Calculated properties

4H-SiC in P63mc, B on Si's site next to Sc on Si's site, 4H polytype, charge -1, spin 1/2, on the hexagonal site of Si and the quasi-cubic site of Si, about Cs symmetry, nucleus: Sc with 5 C at 2.09 to 2.81 Å, part of the defect, 2.15 Å from the atom with the most spin
functional: r²SCAN on HSE06 geometries
spin density integrated over the atom's Voronoi cell: 0.111 electrons

hexagonal La2O3 in P-3m1, Sc on La's site, charge +1, spin 1/2, about Cs symmetry, nucleus: La with 7 O at 2.33 to 2.77 Å, 2.77 Å from the atom with the most spin, mean of 2 alike
functional: DD-PBE0 on HSE06 geometries
spin density integrated over the atom's Voronoi cell: -0.005 electrons

monoclinic HfO2 in P21/c, Sc on Hf's site next to Si on Hf's site, charge -2, spin 1/2, about C1 symmetry, nucleus: Sc with 7 O at 2.05 to 2.31 Å, part of the defect, 2.88 Å from the atom with the most spin
functional: HSE06
spin density integrated over the atom's Voronoi cell: 0.001 electrons
s-projected spin magnetization within the atom's PAW sphere: 0.001 electrons

β-Si₃N₄ in P6₃/m, Ag atom occupying a Si lattice site, charge -2, spin 1/2, about Cs symmetry, nucleus: Si with 4 N at 1.66 to 1.75 Å, 3.13 Å from the atom with the most spin
functional: r²SCAN on HSE06 geometries
spin density integrated over the atom's Voronoi cell: 0.003 electrons

hafnon (HfSiO₄), Co atom occupying a Hf lattice site, charge -3, spin 1, about C2v symmetry, nucleus: Co with 6 O at 2.15 to 2.28 Å, part of the defect and with the most spin
functional: r²SCAN on HSE06 geometries
spin density integrated over the atom's Voronoi cell: 1.986 electrons

diamond-cubic Ge in Fd3̄m, C at an interstitial site, at the measured lattice, charge +1, spin 1/2, about C2v symmetry, nucleus: Ge with 4 Ge at 2.44 to 2.45 Å, 7.31 Å from the atom with the most spin, mean of 4 alike
functional: PBEsol on HSE06 geometries
spin density integrated over the atom's Voronoi cell: 0.006 electrons

zincblende Si₀.₅Ge₀.₅, complex of a B atom occupying a Ge lattice site and F at an interstitial site, an ordered alloy, charge -1, spin 1/2, about Cs symmetry, nucleus: Si with 4 Ge at 2.35 to 2.40 Å, 2.35 Å from the atom with the most spin
functional: PBEsol on HSE06 geometries
remark: this charge is never the stable one; probably depends on the cell's size
spin density integrated over the atom's Voronoi cell: 0.035 electrons

θ-Al₂O₃, complex of a Hf atom occupying an Al lattice site and a Hf atom occupying an Al lattice site, charge +1, spin 1/2, on the Al site with 6 O at a mean 1.93 Å and the Al site with 6 O at a mean 1.93 Å, about Cs symmetry, nucleus: Al with 4 O at 1.74 to 1.78 Å, 3.28 Å from the atom with the most spin, mean of 2 alike
functional: r²SCAN on HSE06 geometries
spin density integrated over the atom's Voronoi cell: 0.002 electrons

monoclinic ZrO₂, complex of a La atom occupying a Zr lattice site and a Ta atom occupying a Zr lattice site, charge -1, spin 1/2, about C1 symmetry, nucleus: Zr with 7 O at 2.02 to 2.29 Å, 3.96 Å from the atom with the most spin
functional: PBEsol on HSE06 geometries
spin density integrated over the atom's Voronoi cell: 0.042 electrons

zinc-blende GaP in F-43m, Cd on Ga's site next to a vacancy of P, charge +1, spin 1/2, about Cs symmetry, nucleus: Ga with 4 P at 2.36 to 2.39 Å, 3.68 Å from the atom with the most spin, mean of 2 alike, the lower in isotropic coupling's size of 2 such
functional: PBEsol on HSE06 geometries
remark: this charge is never the stable one
spin density integrated over the atom's Voronoi cell: 0.007 electrons

zincblende GaAs, complex of an O atom occupying an As lattice site and H at an interstitial site, charge +1, spin 1/2, about Cs symmetry, nucleus: Ga with 4 As at 2.45 Å, 3.93 Å from the atom with the most spin, mean of 2 alike
functional: PBEsol on HSE06 geometries
remark: this charge is never the stable one
spin density integrated over the atom's Voronoi cell: 0.021 electrons

cubic Y2O3 in Ia-3, Al on Y's site next to Si on Y's site, charge 0, spin 1/2, on the Y site with 6 O at a mean 2.28 Å and the Y site with 6 O at a mean 2.28 Å, about C1 symmetry, nucleus: Y with 6 O at 2.20 to 2.72 Å, with the most spin
functional: HSE06
remark: this charge is never the stable one
spin density integrated over the atom's Voronoi cell: 0.243 electrons
s-projected spin magnetization within the atom's PAW sphere: 0.019 electrons
l = 1 component of the spin population in the atom's PAW sphere: 0.038 electrons
d-orbital spin population in the atom's PAW sphere: 0.101 electrons
Nf↑ − Nf↓ in the atom's PAW sphere: 0.002 electrons

diamond cubic Si in Fd3̄m, complex of Bi at a substitutional site and a Si interstitial, charge 0, spin 1/2, about Cs symmetry, nucleus: Si with 4 Si at 2.33 to 2.37 Å, 5.27 Å from the atom with the most spin, mean of 2 alike
functional: r²SCAN on HSE06 geometries
spin density integrated over the atom's Voronoi cell: 0.015 electrons

wurtzite GaN in P63mc, Al on Ga's site next to Ca on Ga's site, charge +1, spin 1, about C1 symmetry, nucleus: Ca with 4 N at 2.19 to 2.27 Å, part of the defect, 2.27 Å from the atom with the most spin
functional: r²SCAN on HSE06 geometries
spin density integrated over the atom's Voronoi cell: 0.069 electrons

ordered Hf₀.₅Zr₀.₅O₂ in Pc, complex of an Al atom occupying a Zr lattice site and a Si atom occupying a Hf lattice site, polar orthorhombic phase, Hf and Zr in alternate (001) planes, charge 0, spin 1/2, about C1 symmetry, nucleus: Si with 6 O at 1.74 to 1.86 Å, part of the defect, 1.79 Å from the atom with the most spin
functional: DD-PBE0 on HSE06 geometries
remark: a lower, rearranged state exists
spin density integrated over the atom's Voronoi cell: -0.013 electrons